| Formula | Symmetry | System | Theory | Result |
|---|---|---|---|---|
| Ge5Si3 | No. 6 | - | rev-vdW-DF2 | theoretical E_g^dir 0.242 eV |
| Ba2CaZn3O3S3 | R3 | -4.5% biaxial strain in the (0001) plane, other dimensions held | DFT-HSE06 | theoretical E_g^dir 4.187 eV |
| Ba6Se3TeS2 | No. 12 | -1% (001) biaxial strain | B3LYP | theoretical E_g^dir 3.094 eV |
| SnBiO2Br | I4mm | - | DFT-HSE06 | theoretical E_g^dir 2.489 eV; harmonic average of the effective mass of holes over crystal directions 1.048 m₀ |